HISS predicts that ScAlSi2 (P-3m1) (remark: doubtful: the k-mesh, or the interpolation on it, may be too coarse) has an electronic density of states near the Fermi level (within about 0.2 eV) of 0.176 states/eV per atom. PBEsol gives rhombohedral Pd4Ag (R-3m) (-1% axial strain in the [11-20] direction) (remark: doubtful: the average over energy may be far from the value at the Fermi level itself, and can even change the other way) an electronic density of states near the Fermi level (within about 0.2 eV) of 1.604 states/eV per atom. LDA gives rhombohedral Ru3Co2Al5 (R-3m) (pressurized to 12 GPa) an electronic density of states near the Fermi level (within about 0.2 eV) of 0.608 states/eV per atom. TPSS predicts that orthorhombic Nb2CrSi6 (C222) has an electronic density of states near the Fermi level (within about 0.2 eV) of 0.403 states/eV per atom. r²SCAN gives tetragonal TiIrRhGa (I-4m2) an electronic density of states near the Fermi level (within about 0.2 eV) of 0.254 states/eV per atom and an average v_F of 6.947 10⁵ m/s. LDA predicts that tetragonal Hf6ZrTiAs2 (P4/mmm) has an electronic density of states near the Fermi level (within about 0.2 eV) of 1.057 states/eV per atom. SCAN predicts that CaNiSi2 (Cmcm) has an electronic density of states near the Fermi level (within about 0.2 eV) of 0.386 states/eV per atom. LDA predicts that cubic DyLi2Pb (Fm-3m) has an electronic density of states near the Fermi level (within about 0.2 eV) of 2.281 states/eV per atom, an average v_F of 1.000 10⁵ m/s, a spin polarisation near the Fermi level of -82.40 % and a largest atomic spin magnetic moment of 5.082 Bohr magnetons.